DFT results

## CsPbBr₂I (space group #74), ordered variant in C2/m
PET-OMat-S (machine-learned potential) results
bulk modulus: 18 GPa